| Crystal | Case | Functional | Remark | In 3d5/2 BE shift from the substrate signal [eV] | Initial-state contribution to the In 3d5/2 core-level shift relative to the substrate peak [eV] | Relaxation contribution to the In 3d5/2 chemical shift with respect to the substrate peak [eV] |
|---|---|---|---|---|---|---|
| pristine bixbyite-type In2O3(111) | surface In atom (bonded to 5 O, and to Cl of the adsorbate; 0.8 Å below the adsorbate-free surface's top heavy atom) beside reacted ZrCl4 (split into Cl3Zr (on In and O) and Cl (on In)), at a coverage of 0.56/nm² | r²SCAN ΔSCF on r²SCAN+rVV10 geometries | its lab check passed, but had no case like this; other products may be lower | -0.08 | -0.18 | 0.10 |